Computed values

hydroxyl-terminated monoclinic ZrO2(001) with 7.5 bridging OH/nm², loaded with 3.7 HF/nm², 1.07 nm² cell
functional: r2SCAN+rVV10
remark: from a provisional projection
mean F-Zr ICOHP for added F bonded to 1 Zr: -5.41 eV
⟨ICOBI⟩(F–Zr), added F, CN_Zr = 1: 0.65